rev-vdW-DF2 run on O in place of one Al atom 2.1 Å below the Al/Co-terminated CoAl(110) surface, O relaxes off the site (remark: this method missed its lab check on pure metals) finished: energy to replace one aluminum atom with oxygen, using gaseous H2O minus H2 as the source and solid aluminum as the sink = 3.58 eV, energy of segregation from the corresponding site 4.1 Å deep to this site (negative if favorable) = -0.74 eV
ωB97M-V without VV10//ωB97X-D3(BJ) run on gaseous TiF4(CO), name: carbonyltetrafluorotitanium (remark: not checked against measurements) finished: mean electronic polarisability at zero frequency = 6.85 Å3
TASK on r2SCAN geometries run on Si (Fd-3m) with Sb on 3.12% of the Si sites (1.5×10²¹ cm⁻³), periodic array of neutral dopants, at the undoped r2SCAN lattice, no spin-orbit coupling (remark: not checked against measurements) finished: dopant-induced VB edge shift (host-core reference) = -0.083 eV, spectral weight retained by the valence band edge = 99 %, antimony character of the valence band edge = 6.3 %, ΔE_CBM (doped minus undoped, host cores aligned) = -0.143 eV, unfolded spectral weight of the conduction band minimum = 95 %, Sb-projected weight of the conduction-band edge = 9.3 %
LDA on r2SCAN+rVV10 geometries run on shorted SrRuO3(001)/PbTiO3(001)/SrRuO3(001) MFM stack (tetragonal P4mm ferroelectric, SrO electrode termination), 17 cation planes thick, ending in TiO2, cubic perovskite SrRuO3 strained to fit the film, abrupt single-domain model, with Zr in place of all the outermost cations at its top interface (remark: not checked against measurements) finished: energy of the up-polarized state relative to the down-polarized state = 0.43 J/m2
RPBE//rev-vdW-DF2 run on loss of one H atom from adsorbed CH3NH to the Ru(0001) surface, leaving CH2NH* and H* (remark: not checked against measurements) finished: energy of reaction with all species adsorbed separately = -0.08 eV
HSE06 run on missing O atom with N added, near the boundary of amorphous SiO2 on amorphous InGaZnO4, d_int = 6.4 Å (in a-InGaZnO4, from interface #1) (remark: one site in one model; a nearby site is lower; a lower state of another sort isn't counted; a lower structure may be missing; includes a wider rearrangement of the stack; an unsure charge correction; not checked against measurements) finished: reaction energy of passivation with N2 as the atomic reservoir, EF at midgap of amorphous InGaZnO4 (negative if exothermic) = -0.36 eV, reaction energy of passivation by NH3 with release of 3/2 H2, Fermi level at midgap of amorphous InGaZnO4 (negative = exothermic) = 0.76 eV
r2SCAN run on amorphous Ga2O3, O atom (bonded to 3 Ga; 3.13 Å from the defect) at an O vacancy (charge 0; the missing O was bonded to 4 Ga; nearest metals Ga at 1.5 Å, Ga at 1.8 Å, Ga at 2.3 Å, Ga at 2.3 Å and Ga at 3.4 Å) (remark: not checked against measurements; a learned potential made the glass; with the core hole its sign may differ) finished: initial-state oxygen 1s core-electron binding energy minus its mean value in the film without defects = 0.15 eV, initial-state ΔBE(O 1s) vs. the same atom without the defect = 0.10 eV
r2SCAN run on alpha-alumina [R-3c, rhombohedral], aluminum-site niobium (NbAl), most stable configuration of each charge state (remark: not checked against measurements) finished: E(+/2+) - E_VBM = 2.92 eV, pressure coefficient of the energy separation from the VBM up to the (+2/+1) level = -2 meV/GPa, linear pressure coefficient of E_CBM − ε(+2/+1) = 52 meV/GPa
LDA on r2SCAN+rVV10 geometries run on V in place of Nb at the 180° domain wall on (11-20) in R3c LiNbO3, the Y wall, charge 0, defect at (0, 0, 0) of the non-polar parent's rhombohedral cell, one defect per 82 Å² of wall (remark: not checked against measurements) finished: energy of attraction between the defect and the domain wall (negative if they repel) = -0.014 eV, abs(ΔE) between the two domains = 0.004 eV
ωB97M-V//ωB97X-D3(BJ) run on gaseous TaClBr, name: bromochlorotantalum (remark: not checked against measurements; a ground state's spin is unsure) finished: vertical IE = 8.00 eV, adiabatic ionization energy = 7.65 eV, vertical electron affinity EA_v = 1.70 eV, adiabatic electron affinity (AEA) = 1.73 eV, VDE of the anion = 1.78 eV
r2SCAN run on amorphous oxide with a metal composition of In:Ga:Zn = 4:2:3, Ga atom (neighbours O at 1.78, 1.81, 1.86 and 1.91 Å; nearest metal Zn at 2.83 Å; 2.56 Å from the defect) at an O vacancy (charge +2; the missing O was bonded to 2 In and 2 Ga; nearest metals Ga at 2.3 Å, In at 2.3 Å, Ga at 2.6 Å, In at 2.6 Å and In at 3.4 Å) (remark: not checked against measurements; a learned potential made the glass; without the cell's charged background, about 0.2 eV higher per unit of positive charge; with the core hole its sign may differ) finished: initial-state gallium 1s core-electron binding energy minus its mean value in the film without defects = 0.38 eV, initial-state ΔBE(Ga 1s) vs. the same atom without the defect = 0.38 eV
r2SCAN on r2SCAN+rVV10 geometries run on hydroxylated wurtzite ZnO(0001), with 5.6 bridging OH per nm², surface Zn atom (bonded to 3 O, and to O of the adsorbate; 1.3 Å below the adsorbate-free surface's top heavy atom) beside reacted acetic acid (split into C2H3O2 (on Zn) and H (on O)), coverage 0.92 per nm² (remark: the slab has an unscreened polarization field; other products may be lower) finished: Zn Bader charge (ground state) = 1.29 e, Bader charge on Zn in the core-hole state, including the charge of the hole = 1.88 e